We ran r2SCAN on Al11 Ba1 in I41/amd and found that its bulk modulus K is 70 GPa.
When HfZrO in P21/c is calculated with r2SCAN, the worst-axis ρ_0λ is 38.3 ×10⁻¹⁶ Ω m².
We ran r2SCAN+U on Ba1 Cu1 F6 Pd1 in C2 and found that its mean atomic volume is 16.4 Å3/atom.
When Br4 F1 Pa1 in I4/m is calculated with r2SCAN+rVV10, the 2p-projected electron count per F site in the occupied bands is 5.3 and the DOS-weighted average of E − E_VBM over occupied F 2p states is -5.55 eV.
When C26H31NO4 in P1 is calculated with r2SCAN+rVV10, the enthalpy of formation is -0.15 eV atom⁻¹.
We ran r2SCAN on Cs1 Mo2 O8 Tm1 in P-3m1 and found that its 2p-projected electron count per O site in the occupied bands is 4.8 and its DOS-weighted average of E − E_VBM over occupied O 2p states is -1.52 eV.
We ran r2SCAN on O6 Ru1 Sb1 Sn1 in P42nm and found that its total magnetic moment per atom is 0.00 μB/atom.
When S2 Sn1 Ti1 in R-3m is calculated with r2SCAN, the reflectivity (450 nm) is 45 %, the reflectivity (550 nm) is 55 %, the reflectivity (633 nm) is 54 % and the reflectivity (650 nm) is 53 %.
We ran r2SCAN on Ba3 Cu2 O10 Pt1 Y2 in C2/m and found that its average Bader volume of Ba is 22.7 Å³, its average Bader volume of Y is 12.4 Å³, its average Bader volume of Cu is 10.5 Å³, its average Bader volume of Pt is 11.9 Å³ and its average Bader volume of O is 13.3 Å³.
We ran HSE06 on As1 Ga3 O7 in R3m and found that its calculated E_g^dir is 4.73 eV and its calculated band gap with SOC is 4.64 eV.
When γ-MgH2 is calculated with r2SCAN, the Mg-site V_zz is -0.33 ×10²¹ V/m², the EFG asymmetry parameter η at the Mg site is 0.49, the Mg quadrupolar coupling constant C_Q (absolute value) is 1.58 MHz, the highest Mg NQR frequency is 0.455 MHz, the H-site V_zz is -0.52 ×10²¹ V/m² and the EFG asymmetry parameter η at the H site is 0.71.
When Br1 I1 Rb1 Tl1 in P4/mmm is calculated with r2SCAN+rVV10, the avg. Bader charge (Rb) is 0.81 e, the avg. Bader charge (Tl) is 0.65 e, the avg. Bader charge (I) is -0.72 e and the avg. Bader charge (Br) is -0.75 e.
When In2 Sc1 Te4 Tm1 in P2/m is calculated with r2SCAN+rVV10, the lightness (L*) is 71, the color coordinate a* is -1, the b* (CIELAB color) is -5 and the CIE 1976 a,b chroma is 5.
We ran r2SCAN+U on MgNiCm2O6 in R-3 and found that its spacing between the uppermost valence band and the next one of like spin is 0.02 eV.
As measured, Gd (phase not stated) has an ordered moment of 7 μB (for Gd, 4.2 K, neutron diffraction). We ran r2SCAN on Gd in Cmme and found that its largest magnetic moment from the spin density integrated over an atomic sphere is 7.73 Bohr magnetons.
We ran r2SCAN on Ge2 Mo1 Ti2 in P4/mbm and found that its ħω_p is 2.20 eV, its √⟨v_F²⟩ is 2.99 ×10⁵ m/s, its ρ_0 × λ is 32.1 ×10⁻¹⁶ Ω m², its ħω_p,min is 2.18 eV, its highest plasma frequency ω_p in any direction is 2.22 eV and its product of bulk resistivity and mean free path (ρ_0λ) along the optimal axis is 30.3 ×10⁻¹⁶ Ω m².
We ran r2SCAN+U on Cu3 K2 O12 Se4 in P-1 and found that its nearest-neighbour Se–O distance is 1.65 Å, its nearest-neighbour Cu–O distance is 1.93 Å and its nearest-neighbour K–O distance is 2.73 Å.
We ran r2SCAN+U on Co1 F4 Rb2 in I4/mmm and found that its shear modulus G is 20.3 GPa, its Young's modulus is 53.3 GPa, its ν is 0.31, its volumetric mass density is 4.33 g/cc, its bulk modulus (K) is 47.2 GPa and its universal anisotropy factor A_U is 0.87.
We ran r2SCAN on Ge2 Ni3 Rh1 in Pmc21 and found that its reflectivity (450 nm) is 50 %, its reflectivity (550 nm) is 53 %, its reflectivity (633 nm) is 54 % and its reflectivity (650 nm) is 53 %.
We ran r2SCAN on Ir4 La8 Sr1 in C2/m and found that its ħω_p is 1.86 eV, its √⟨v_F²⟩ is 2.40 ×10⁵ m/s, its ρ_0 × λ is 37.3 ×10⁻¹⁶ Ω m², its ħω_p,min is 1.54 eV, its highest plasma frequency ω_p in any direction is 2.07 eV and its product of bulk resistivity and mean free path (ρ_0λ) along the optimal axis is 32.3 ×10⁻¹⁶ Ω m².
We ran HSE06 on Lu1 Mn1 Rb1 S3 in Cmcm and found that its calculated electronic band gap is 3.22 eV.
When Al2Te5 in Cmc21 is calculated with r2SCAN+rVV10, the ΔE_hull is 0.0 meV/atom, the atomization energy per atom is 3.24 eV atom⁻¹, the volumetric mass density is 4.99 g/cc and the formation energy with SOC is -0.373 eV atom⁻¹.
We ran r2SCAN+U on Ca1 Cr1 O7 P2 in P-1 and found that its avg. Bader charge (Ca) is 1.68 e, its avg. Bader charge (Cr) is 1.53 e, its avg. Bader charge (P) is 3.89 e and its avg. Bader charge (O) is -1.57 e.
When ordered Ba0.5Sr0.5Y2O4 in Pmc21 is calculated with r2SCAN shifted to the HSE06 gap, the RI at 589 nm (along a) is 1.97, the b-axis refractive index at 589 nm is 1.96 and the real part of the refractive index for E ∥ c at 589 nm is 1.94.
We ran r2SCAN+rVV10 on C18H28CoN6O12 in P-1 and found that its total magnetic moment per atom is 0.05 μB/atom.
When Fe1 Ir1 V6 in Amm2 is calculated with r2SCAN, the μ_Fe is 1.86 Bohr magnetons and the μ_Ir is 0.14 Bohr magnetons.
We ran r2SCAN on As2 Cu1 Yb1 in P4/nmm and found that its orbital-resolved DOS at E_F for Yb 5d (eV⁻¹ per Yb atom) is 0.28, its orbital-resolved DOS at E_F for Yb 4f (eV⁻¹ per Yb atom) is 1.63, its orbital-resolved DOS at E_F for Cu 3d (eV⁻¹ per Cu atom) is 0.21, its orbital-resolved DOS at E_F for As 4s (eV⁻¹ per As atom) is 0.027 and its orbital-resolved DOS at E_F for As 4p (eV⁻¹ per As atom) is 0.45.
When Bi1 Pt4 Sb3 Sr2 in P-4m2 is calculated with r2SCAN, the ε″ (interband, 0.5 eV) is 88, the ε″ (interband, 0.75 eV) is 36, the ε″ (interband, 1 eV) is 23, the ε″ (interband, 1.25 eV) is 24, the ε″ (interband, 1.5 eV) is 19 and the ε″ (interband, 2 eV) is 13.
When Ca2MnNbO6 in P21/m is calculated with r2SCAN+U, the m_e*[010] is 0.69 m_e, the electron effective mass at 7° from [101] is 6.0 m_e and the electron effective mass at 4° from [10−1] is 43 m_e.
We ran r2SCAN+rVV10 on K2 Pa1 S4 Sr1 in P2/m and found that its saturation magnetization is 0.052 T.
When Sc13Sn2 in P-1 is calculated with r2SCAN, the avg. Bader charge (Sc) is 0.44 e and the avg. Bader charge (Sn) is -2.42 e.
When Au1 Pd8 in I4/mmm is calculated with r2SCAN, the μ_Au is 0.06 Bohr magnetons.